Simulation summary

## Ba3La4O9 (R3), carriers: electrons
HSE results
smallest vertical energy difference, up to 5 eV, between the electron band and the next band near the conduction band edge in HSE06: 1.06 eV

## BiCaMg (Pnma)
r2SCAN+rVV10 results
formation energy per atom: -0.61 eV atom⁻¹

## Y2ZnS4 (Pnma)
the Wannier-Mott model (on r2SCAN's masses and permittivity) results
remark: by the Wannier-Mott model
calculated exciton binding energy included in the optical gap: 0.14 eV

## β-GaLiO2
HSE results
calculated minimum direct energy gap: 5.09 eV
measured: band gap = 5.2 eV

## K3O8Ta (I-42m)
HSE results
volume per atom: 15.6 Å3/atom

## STe2Y6 (P21/c), (100) slab
r²SCAN results
vacuum work function: 2.81 eV

## BCu2GaS4 (I-4)
HSE results
formation energy per atom: -0.59 eV atom⁻¹

## HfO2 (Pca21), (110) surface
r2SCAN+rVV10 results
surface energy per unit area: 2.03 J/m2